compound  space group  case  functional  remark  formation enthalpy [eV]
K2NaI3  Immm, no. 71  neutral K vacancy, supercell size: 30 atoms, reference: pure elements  PBEsol  -  4.15
Ta3NbC  P-1  neutral Ta vacancy (site 1 of 3), 30-atom cell, from the pure elements  PBEsol  -  3.58
GeSi13  Cm, no. 8  neutral Ge self-interstitial, 28-site supercell, μ_Ge at the Ge-rich limit  TPSS  doubtful: it includes the strain energy of another functional's geometry  3.78
Cd3Hg4ZnS8  Pm, no. 6  neutral S vacancy (site 4 of 8), supercell size: 32 atoms, reference: pure elements  LDA  doubtful: it includes the strain energy of another functional's geometry  2.86
CuSnBiSe3  P21/m, no. 11  neutral Sn vacancy, supercell size: 24 atoms, reference: pure elements  r²SCAN  -  0.39
SrNi2Si  Pmmn  neutral Si-on-Ni antisite, 32-atom cell, from the pure elements  LDA  doubtful: it includes the strain energy of another functional's geometry  0.12
PtPd3Au2  P4/mmm  neutral Pt-on-Au antisite, 24-atom cell, from the pure elements  HSE06  doubtful: it includes the strain energy of another functional's geometry  0.27
TaFe2Ni9  P4/mmm, no. 123  neutral Ta on the Fe site, supercell size: 48 atoms, reference: pure elements  SevenNet-0 (machine-learned potential)  -  -1.47
Ru2NiCu  P4/mmm, no. 123  neutral Cu vacancy, supercell size: 36 atoms, reference: pure elements  HSE06  doubtful: it includes the strain energy of another functional's geometry  1.61
ZrIBr2  Amm2, no. 38  neutral Zr on the I site, supercell size: 32 atoms, reference: pure elements  vdW-DF2  doubtful: it includes the strain energy of another functional's geometry  4.87
NbMoN  P4/nmm, no. 129  neutral Mo vacancy, supercell size: 24 atoms, reference: pure elements  PBEsol  -  3.49
YAu8Al4  C2/m  neutral H interstitial, 26-atom cell, from the pure elements  r²SCAN+SOC  doubtful: it includes the strain energy of another functional's geometry  0.82
Pt2BiTe3  P-3m1  neutral Pt-on-Te antisite, 36-atom cell, from the pure elements  SevenNet-l3i5 (machine-learned potential)  -  1.16
Ge5Si4C  Imm2, no. 44  neutral Si on the Ge site (site 2 of 5), supercell size: 50 atoms, reference: pure elements  r²SCAN  -  -0.08
TaIrCo6  P4/mmm, no. 123  neutral Ir on the Ta site, supercell size: 32 atoms, reference: pure elements  r²SCAN  -  0.46
NaTl3Br4  Cmmm, no. 65  neutral Tl vacancy (site 2 of 2), supercell size: 32 atoms, reference: pure elements  MS1  doubtful: it includes the strain energy of another functional's geometry  1.75